alpha-Ge, substitutional Ta, charge state +1, off-site Ta (interstitial–vacancy-like), free-carrier scattering neglected, defect concentration 1×10²⁰ cm⁻³, 300 K, RTA by r2SCAN + T-matrix and Boltzmann transport (remark: this method missed its lab check on dopants that give free carriers) -> frequency up to which the spectral thermal conductivity integrates to 50% of κ_lat 0.84 THz, phonon mean free path at 50% cumulative thermal conductivity 1400 nm
CO_S in free-standing monolayer 1T-HfS2 by dielectric-dependent range-separated hybrid r2SCAN (remark: one charge is never the lowest in HSE06 (negative U); such values missed their lab check) -> (1+/2+) thermodynamic transition level above the valence band edge 1.69 eV, (1+/2+) thermodynamic transition level below the conduction band edge 1.36 eV, vacuum-referenced (+2/+1) charge transition level -5.80 eV